Compound; Space group; Case; Functional; Remark; Result
In2ZrBr6; P-3m1; -; vdW-DF3-opt2; -; volume 31.9 Å³/atom
MgCd₅S₆; C222, no. 21; -; r2SCAN meta-GGA; without LO-TO splitting; highest zone-center phonon 346 cm-1
WRuPtNi; I-4m2; -; DFT-LDA; -; "density of states within about 0.2 eV of the Fermi level 0.934 states/eV per atom; mean Fermi velocity 3.188 10⁵ m/s"
Hf4ZrS9Te; P3m1; -1.5% uniaxial strain along [11-20]; rVV10; -; "density of states within about 0.4 eV of the Fermi level 0.195 states/eV per atom; energy relative to the unstrained cell 1.896 meV/atom; uniaxial stress, positive in tension -1.798 GPa"